Simulation summary

Within BEEF-vdW + harmonic transition-state theory on rescaled rev-vdW-DF2 geometries and vibrations, out-diffusion of hydrogen at the (111) face of molybdenum (H adlayer of 9.7 atoms nm⁻² (5 per cell), least tightly bound atom moving from its most stable site in the top 2.15 Å back to the most stable site on the surface, others staying on the surface, no tunneling) (remark: not checked against measurements) is found to have a log10 of the rate constant in s⁻¹ (200 °C) of 10.8, a log10 of the rate constant in s⁻¹ (300 °C) of 11.2 and a log10 of the rate constant in s⁻¹ (400 °C) of 11.5.